Computed values

Calculations on the N-decorated Σ17 [001](530) symmetric tilt GB of bcc-Mo (solute concentration per unit boundary area: 1.15 nm⁻²) with r2SCAN (remark: this method missed its lab check) yield a strongest-binding-site segregation energy, relative to the most stable site in bulk Mo (negative if bound) of -1.95 eV.